First-principles data

With DFT (PBEsol), we obtain for Cu substituting for Ru at the coincidence interface of RuAl(110) with N-terminated TiN(111) (one impurity atom per 1.64 nm², near-coincidence match of 13:21 surface cells, in-plane rotation 11.3°, misfit accommodated by straining TiN 1.7% and -1.2%) (remark: not checked against measurements; an idealized interface, with no sites tried inside the TiN) a segregation energy from a substitutional site in bulk RuAl (negative if bound) (most stable site) of -0.46 eV. With DFT (r2SCAN), we obtain for silicon atom replacing ruthenium at the Σ3 [1-10](112) symmetric tilt grain boundary in RuAl of CsCl type (segregation site: most open Ru, boundary area per solute atom = 0.87 nm²) (remark: not checked against measurements; the host has moments that may be an artifact) a segregation energy from a substitutional site in bulk RuAl (negative if bound) of -0.24 eV. Calculations on aluminum on Ru sites in the RuAl(110) / Ta-terminated WC-type TaN(0001) coincidence interface (substituting on the most compressed Ru site, one antisite atom per 1.51 nm², matched at 6:10 surface cells, rotated by 24.7°, TaN strained by 1.6% and -0.5%) with DFT (r2SCAN) (remark: not checked against measurements; an idealized interface, with no sites tried inside the TaN) yield a segregation energy from a substitutional site in bulk RuAl (negative if bound) of 0.68 eV. With DFT (r2SCAN), we obtain for Mn substituting for Al at the metastable form of the coincidence interface of RuAl(110) with O-terminated α-quartz SiO2(0001) (substituting on the most open Al site, one solute atom per 1.26 nm², matched at 10:6 surface cells, rotated by 0°, SiO2 strained by 1.1% and -1%) (remark: not checked against measurements; an idealized interface, with no sites tried inside the SiO2; the partner has distorted; the clean interface may be only metastable; the host has moments that may be an artifact; the interface was relaxed in a higher electronic state) a segregation energy from a substitutional site in bulk RuAl (negative if bound) of 0.31 eV. Calculations on Cu substituting for Ru at the coincidence interface of RuAl(110) with Si-terminated 3C-SiC(111) (substituting for Ru 3.4 Å from the interface plane, one solute atom per 1.64 nm², matched at 13:20 surface cells, rotated by 16.1°, SiC strained by 0.8% and -1.3%) with DFT (r2SCAN) (remark: not checked against measurements; an idealized interface, with no sites tried inside the SiC; the host has moments that may be an artifact) yield a segregation energy from a substitutional site in bulk RuAl (negative if bound) of 0.01 eV.